DFT results

According to HSE06 on r²SCAN geometries, a Ga atom (bonded to 4 O; to 5 O without the defect; 3.81 Å from the defect) at an O vacancy holding one H (charge -1; as H on metal; the missing O was bonded to 1 In and 2 Ga; nearest metals Ga at 1.6 Å, In at 2.3 Å, Ga at 2.6 Å, Zn at 3.5 Å and Ga at 3.5 Å) in low-density amorphous structure of InGaZnO4 at 5.53 grams per cubic centimetre (remark: such values missed their lab check; a learned potential made the glass; metals trap two of the electrons, and in HSE06 such forms are almost never as stable as charge +1; includes a lasting rearrangement of the glass) has a quadrupole coupling C_Q of ⁷¹Ga of -17.4 MHz.
At the RPBE on r²SCAN geometries level, vacancy-mediated migration of Mn in tungsten carbide [#187] (on W's site, paired with a vacancy of W) (remark: not checked against measurements) shows a solute-vacancy binding energy (positive if they attract) of 0.10 eV.
According to r2SCAN meta-GGA, a Ga atom (bonded to 4 O; 3.77 Å from the defect) at an O vacancy holding one H (charge -1; as H on metal; the missing O was bonded to 3 Ga; nearest metals Ga at 1.1 Å, Ga at 1.6 Å, Ga at 2.5 Å, Ga at 3.1 Å and Ga at 3.4 Å) in amorphous-phase Ga2O3 (remark: such values missed their lab check; a learned potential made the glass; metals trap two of the electrons, and in HSE06 such forms are almost never as stable as charge +1) has a quadrupole coupling C_Q of ⁷¹Ga of -16.9 MHz and a field-gradient asymmetry η of 0.72.
At the r²SCAN+rVV10 level, the etch step (*O)2SiF2 + CHF3(g) → (*O)SiF3 + *OCHF2 (CHF3 breaking the Si-O back bond) on low-quartz SiO2 (0001) surface covered with geminal silanols at 9.7 OH groups per nm² (1.44 nm² cell) shows a Si-F distance at the transition state (a bond that the reaction forms) of 1.72 Å, a O-C distance at the transition state (a bond that the reaction forms) of 2.21 Å, a F-C distance at the transition state (a bond that the reaction breaks) of 2.67 Å and a Si-O distance at the transition state (a bond that the reaction breaks) of 1.72 Å.